Formula & Symmetry & System & Method & Calculated electronic band gap [eV] \\
\hline
Cu4Ag & C2/m & (0 0 1) surface plane, 12.4 Å film & DFT-HSE06 & 0.00 \\